crystal; symmetry; system; functional; remark; highest zone-center phonon frequency [cm⁻¹]
MgZn6Se7; R3m; -; PBEsol; without LO-TO splitting; 327
PdBi2; No. 225; -; PET-OMAD-S (machine-learned potential); without LO-TO splitting; 109
Au2SbTe; P-6m2; -; MACE-MPA-0 (machine-learned potential); without LO-TO splitting; 123
In2CuAg3; No. 6; -; PBEsol; without LO-TO splitting; 180
Cu4P; No. 87; at the lattice parameters of Cu4As; MACE-MPA-0 (machine-learned potential); without LO-TO splitting; 173
ordered Sn0.25Ge0.625Si0.125; No. 156; -1.5% axial strain in the [0001] direction; GFN1-xTB (tight binding); without LO-TO splitting; 382
SnNiCa; No. 129; -; PET-OMat-S (machine-learned potential); without LO-TO splitting; 199
KBaSb; F-43m; -; HSE06; without LO-TO splitting; 117
Al2In3P4Sb; No. 44; -0.8% axial strain in the [100] direction; PBEsol; without LO-TO splitting; 404
Sn2Ge2S2TeSe; No. 6; -; rVV10; without LO-TO splitting; 246
AlB2-type CrB2; No. 191; [1-100]–[11-20] shear strain: +1.5%; HISS; without LO-TO splitting; 959
MgCdPt2In2; P-4m2; -; r2SCAN; without LO-TO splitting; 243